Formula & Symmetry & System & Functional & Distance between Er and its nearest neighbor Se in the +1 charge state [Å] & Er displacement from the ideal lattice site, charge state +1 [Å] \\
\hline
cubic ordered Mg0.125Zn0.875Se & F-43m & Er on the Mg site, alloy with ordered site occupancies & HSE06 & 2.67 & 0.03 \\